{"formula": "Ga4SbAs3", "sg": "Amm2", "xc": "PBEsol+D3(BJ)", "remark": "doubtful: it includes the strain energy of another functional's geometry", "alloy formation enthalpy from the P42/mnm parent compounds GaAs and GaSb [meV atom⁻¹]": 21.45}
{"formula": "BaPd3Ga4", "sg": "P4/mmm", "case": "neutral Ba vacancy, 32-atom cell, from the pure elements", "xc": "optB88-vdW", "remark": "doubtful: it includes the strain energy of another functional's geometry", "E_f [eV]": 3.8}